At the PBE0-D3(BJ)//ωB97X-D3(BJ) level, the gas-phase dissociative electron attachment e⁻ + GaMe2(SH) → GaMe2 + SH⁻ (remark: not checked against measurements) shows a thermodynamic threshold energy at 0 K of 1.58 eV.
According to transition-state theory on optB88-vdW//r²SCAN+rVV10, the reaction SiMe3(NMe2) → SiMe3* + NMe2* (opening one of the surface's Si-O bonds; SiMe3(NMe2) = (dimethylamino)trimethylsilane) on α-cristobalite SiO2(101) surface with 4.9 OCH3 groups per nm² (A = 1.63 nm², P = 10 Pa) (remark: r2SCAN+rVV10 missed its lab check on sticking probabilities; a lower path may exist; a lower, reacted state exists; the product can fall back, so it assumes a further step that takes 1 s; with estimated vibrations) has a log10 of the net rate per site in s⁻¹ at 150 °C, ignoring competing reactions of -40.8, a log10 of the net rate per site in s⁻¹ at 250 °C, ignoring competing reactions of -36.4, a log10 of the net rate per site in s⁻¹ at 350 °C, ignoring competing reactions of -33.4 and a log10 of the net rate per site in s⁻¹ at 450 °C, ignoring competing reactions of -31.2.
At the r²SCAN level, an In atom (bonded to 6 O; 3.66 Å from the defect) at an O vacancy (charge 0; the missing O was bonded to 1 Ga and 3 Zn; nearest metals Zn at 1.5 Å, Zn at 1.6 Å, Zn at 1.6 Å, Ga at 2.7 Å and In at 3.5 Å) in amorphous In-Ga-Zn-O (In:Ga:Zn = 1:2:1) (remark: not checked against measurements; a learned potential made the glass; with the core hole its sign may differ) shows an In 1s binding energy shift in the initial-state approximation, relative to the In mean in the pristine film of -0.20 eV and an In 1s binding energy shift in the initial-state approximation, relative to the same atom without the defect of -0.07 eV.
According to RPBE-D3//r²SCAN+rVV10, Mo(C6H6)2 adsorbed on hydroxylated m-HfO2(-111), 2.3 terminal + 2.3 bridging OH nm⁻² (adsorbed as the whole molecule, 0.76 per square nanometre) (remark: not checked against measurements) has a ΔE_ads (negative means binding) of -0.71 eV.